DFT results

[HSE06 (partly with r2SCAN force constants) + T-matrix and Boltzmann transport] 3C-SiC (F-43m), Cr on C's site, charge +2, 2 unpaired electrons, Cr relaxed off the site, like an interstitial beside a vacancy, no free-carrier scattering, 1e20 defects/cm³ (remark: the same calculation in r2SCAN missed its lab check on dopants that give free carriers; the defect's scattering is probably a little low; leaves out scattering by the defect's spin or reorientation; from a small supercell, whose images affect the defect strongly; the force constants are rough): ⟨τph-def⁻¹⟩ at 2 THz = 1.5 ns⁻¹, ⟨τph-def⁻¹⟩ at 3 THz = 54 ns⁻¹, ⟨τph-def⁻¹⟩ at 4 THz = 80 ns⁻¹, ⟨τph-def⁻¹⟩ at 6 THz = 220 ns⁻¹, ⟨τph-def⁻¹⟩ at 8 THz = 250 ns⁻¹, ⟨τph-def⁻¹⟩ at 12 THz = 190 ns⁻¹
[HSE06 (partly with r2SCAN force constants) + T-matrix and Boltzmann transport] monoclinic gallium oxide, substitutional beryllium on the gallium site, tetrahedrally coordinated Ga site, charge state +1, free-carrier scattering neglected, defect concentration 1 × 10²⁰ cm⁻³ (remark: the same calculation in r2SCAN missed its lab check on dopants that give free carriers; the defect's scattering is probably a little low; the longest shear waves are probably too slow): ⟨τph-def⁻¹⟩ at 1 THz = 1.1 ns⁻¹
[r2SCAN + T-matrix and Boltzmann transport] ZnInGaO4 (indium gallium zinc oxide) (R3m, no. 160), substitutional sodium on the gallium site, ordered model, q = -2, n_def = 1×10²⁰ cm⁻³, without phonon-carrier scattering (remark: this method missed its lab check on dopants that give free carriers; the defect's scattering is probably a little low; the real, disordered material conducts heat much less well): ⟨τph-def⁻¹⟩ at 1.5 THz = 2.4 ns⁻¹